Calculations on rhombohedral Hf2 Pt1 V3 (space group R3̄m, #166) with revTPSS (remark: doubtful: it includes the strain energy of another functional's geometry) yield a ΔEf of -0.5 eV per atom.
Calculations on monoclinic ordered Mg₀.₂₅Cd₀.₇₅S₀.₇₅Se₀.₂₅ (space group Cm, #8) with PET-OMAD-S (machine-learned potential) yield a ΔEf of -0.8 eV per atom.
With r²SCAN+SOC, we obtain for Ta2NbWRu2 (space group Cmmm) (remark: doubtful: it includes the strain energy of another functional's geometry) a ΔEf of -0.3 eV per atom.
Calculations on orthorhombic Ag2 Ba1 S2 Se2 Si1 (space group Fmm2, #42) with MS1 yield a ΔEf of -0.9 eV per atom.
With PBEsol, we obtain for La3CoSn (space group Pm-3m) a ΔEf of -0.4 eV per atom.
With SevenNet-0 (machine-learned potential), we obtain for tetragonal Cu2 La1 Lu1 O2 S2 (space group P4mm, #99) a ΔEf of -2.0 eV per atom.
With PBEsol+D3, we obtain for tetragonal As4 Be1 Ca1 Si2 (space group I4̄, #82) a ΔEf of -0.2 eV per atom.
With PBEsol, we obtain for monoclinic Be1 Mg3 O4 (space group Cm, #8) a ΔEf of -2.6 eV per atom.